Computed values

* H at the Σ3 (111)[1-10] symmetric tilt grain boundary (coherent twin) in fcc Ir, interstitial, 3.12 solute atoms per nm²: r²SCAN + Landauer transport (remark: this method missed its lab check on pure metals' clean boundaries; the solute hardly binds there; the solute's site lies off the boundary plane; may not be converged) impurity-induced excess boundary resistance (resistance × area) 0.0132 fΩ m², resistance-area product 0.111 fΩ m², mean electron reflection probability 17.4 %, Landauer G/A 1.564 ×10¹⁵ S/m²